{"compound": "NbO", "space_group": "Pm-3m", "system": "Rh substituting for Nb, 16.7% Rh", "method": "HSE", "density of states within about 0.4 eV of the Fermi energy [states/eV per atom]": 0.158}
{"compound": "Al3NiTi12", "space_group": "P4/mmm, #123", "system": "Cd substitutional on Al (CdAl) (site 2 of 2), 1 in 6", "method": "HSE", "density of states within about 0.4 eV of the Fermi energy [states/eV per atom]": 0.856}
{"compound": "CrMgO3", "space_group": "R-3, #148", "method": "HSE", "remark": "doubtful: the run may have ended in a false, metastable or unconverged electronic or spin state", "density of states within about 0.4 eV of the Fermi energy [states/eV per atom]": 0.151, "maximum site-projected spin moment [Bohr magnetons]": 1.963}
{"compound": "Au2Ta3", "space_group": "I4/mmm, #139", "system": "neutral missing Au atom (VAu), 25-atom cell", "method": "BEEF-vdW", "density of states within about 0.4 eV of the Fermi energy [states/eV per atom]": 0.627}